Computed values

[hybrid DFT (HSE06)] BaSrZnSi in R3m, on the lattice of BaSrZnAl: calculated band gap E_g = 0.00 eV
[DFT (PBEsol)] Pb3Ge3S2Se2Te2 in Cm: E_form = -0.30 eV/atom
[r²SCAN+rVV10] La2ZnGa in Pmm2: average volume per atom = 25.2 Å^3/atom
[DFT (r2SCAN)] Hf3Si4C7 in R3m (remark: without LO-TO splitting): highest optical phonon frequency at Γ = 867 1/cm